Calculated properties

We ran HSE on Rb<sub>2</sub>NaCu<sub>2</sub>Br<sub>6</sub> in C2/m and found that its calculated E<sub>g</sub> (one spin channel) is 4.32 eV.
When Co5PtS8 in F-43m is calculated with HSE, the calculated E<sub>g</sub> (one spin channel) is 1.29 eV.